- α-Al$_{2}$O$_{3}$, interstitial Cu atom ($\mathrm{Cu_{i}}$), charge +3, spin 1, about S6 symmetry, nucleus: Al with 6 O at 1.80 to 1.98 Å, 2.28 Å from the atom with the most spin, mean of 2 alike: HSE06 (remark: the isotropic part lacks core polarization) smallest-magnitude principal value of the ²⁷Al hyperfine tensor -4.58 MHz, intermediate-magnitude principal value of the ²⁷Al hyperfine tensor -6.46 MHz, largest-magnitude principal value of the ²⁷Al hyperfine tensor -6.46 MHz
- wurtzite AlN (P63mc), vacancy of Al next to a vacancy of N, charge +3, spin 3/2, about Cs symmetry, nucleus: Al with 4 N at 1.87 to 1.90 Å, 1.9 Å from the atom with the most spin, mean of 2 alike: HSE06 (remark: a state with opposed spins is lower; the ground state is unsure; the isotropic part lacks core polarization) smallest-magnitude principal value of the ²⁷Al hyperfine tensor -7.76 MHz, intermediate-magnitude principal value of the ²⁷Al hyperfine tensor -9.18 MHz, largest-magnitude principal value of the ²⁷Al hyperfine tensor -9.45 MHz